{"compound": "a Si vacancy near the interface of SiO2 on Si(111)", "system": "7.8 Å into the Si from interface 2, at a site bonded to 4 Si", "method": "r²SCAN", "remark": "one site in one model; shallow levels aren't counted; a nearby site is lower; a lower state of another sort isn't counted", "stable charge state at the Si VBM [e]": 0.00, "defect charge state with the Fermi level at the Si conduction band edge [e]": -1}
{"compound": "oxygen vacancy (V_O) in the vicinity of the Si4O5N2/Si(001) interface", "system": "within non-crystalline Si4O5N2, 4.7 Å from interface no. 1", "method": "HSE", "remark": "one site in one model; shallow levels aren't counted; the defect moves or rebonds away from this site; its rebonding leaves an atom further out short of a bond", "stable charge state at the Si VBM [e]": 1, "defect charge state with the Fermi level at the Si conduction band edge [e]": 0.00}
{"compound": "V_O+H near the interface of the Al-doped HfO2/SiO2 stack on Si(001)", "system": "0.5 Å into the amorphous SiO2 from interface 2, the first interface of SiO2 with HfO2", "method": "HSE", "remark": "one site in one model; shallow levels aren't counted; the passivant doesn't stay bonded at the defect; includes a wider rearrangement of the stack", "stable charge state at the Si VBM [e]": 1, "defect charge state with the Fermi level at the Si conduction band edge [e]": -1}